According to r2SCAN, NaPuMo2O8 (I-4, No. 82) has a hole effective mass m_h* in the (001) plane of 20 m_e.

According to r2SCAN, La5PdIn2 (Pbam) has a 5d orbital population per La atom (occupied states) of 2.1, an occupied La 5d band centre relative to E_F of -1.40 eV, a 4f orbital population per La atom (occupied states) of 0.1, an occupied La 4f band centre relative to E_F of -1.15 eV, a 4d orbital population per Pd atom (occupied states) of 9.2 and an occupied Pd 4d band centre relative to E_F of -3.58 eV.

At the r2SCAN+rVV10 level, C10H13NO3 (P-1, No. 2) shows a ΔE_f of -0.3 eV per atom.

At the r2SCAN level, La2Ir4Ga3Ge (P-4m2) shows an ε_2 at 0.5 eV excluding the intraband (Drude) term of 37, an ε_2 at 0.75 eV excluding the intraband (Drude) term of 36, an ε_2 at 1 eV excluding the intraband (Drude) term of 32, an ε_2 at 1.25 eV excluding the intraband (Drude) term of 28, an ε_2 at 1.5 eV excluding the intraband (Drude) term of 28 and an ε_2 at 2 eV excluding the intraband (Drude) term of 20.

At the r2SCAN+U level, MgV6O15 (Cm, No. 8) shows an elastic stiffness C11 of 75.9 GPa, an elastic stiffness C12 of 49.9 GPa, an elastic stiffness C13 of 37.5 GPa, an elastic stiffness C22 of 246 GPa, an elastic stiffness C23 of 77.0 GPa and an elastic stiffness C33 of 153 GPa.

According to r2SCAN + spin-orbit coupling, BaLaCuTe3 (Cmcm) has a valence-band spin splitting of 0.00 meV, a linear-in-k valence-band spin-splitting parameter of 0.00 eV Å, a spin splitting Δ_CB of 0.00 meV and a spin-splitting coefficient α_CB of 0.00 eV Å.

At the r2SCAN level, Ag3Au4Ge (I4/mmm, No. 139) shows an ε_2 at 0.5 eV excluding the intraband (Drude) term of 84, an ε_2 at 0.75 eV excluding the intraband (Drude) term of 38, an ε_2 at 1 eV excluding the intraband (Drude) term of 36, an ε_2 at 1.25 eV excluding the intraband (Drude) term of 37, an ε_2 at 1.5 eV excluding the intraband (Drude) term of 22 and an ε_2 at 2 eV excluding the intraband (Drude) term of 15.

At the r2SCAN+rVV10 level, C9H7N7 (Pc, No. 7) shows an elastic stiffness C46 of -9.8 GPa.

According to r2SCAN, Ta4Mn3Fe (Pmmm, No. 47) has an absolute value of the spin moment μ_S at the Fe site (SOC included) of 1.44 Bohr magnetons and a total spin moment M_spin with spin–orbit coupling (SOC) of 0.91 μB per formula unit.

According to HSE06, Li3AuO3 (P42/mnm, No. 136) has a calculated minimum direct energy gap of 3.82 eV, a calculated E_g (with SOC) of 3.65 eV and a calculated direct band gap with SOC of 3.86 eV.

According to r2SCAN+rVV10, C14H10MnN6Ni (C2/m) has a principal EFG component V_zz at the Mn site of 1.28 ×10²¹ V/m², a (V_xx − V_yy)/V_zz at the Mn site of 0.77, a magnitude of e²qQ/h at the Mn site of 10.2 MHz, a highest Mn NQR frequency of 2.81 MHz, a principal EFG component V_zz at the Ni site of -3.72 ×10²¹ V/m² and a (V_xx − V_yy)/V_zz at the Ni site of 0.03.

At the r2SCAN level, Sc3MgIn4 (I4/mmm, No. 139) shows an avg. Bader vol. (Sc) of 13.8 Å3, an avg. Bader vol. (Mg) of 7.5 Å3 and an avg. Bader vol. (In) of 32.0 Å3.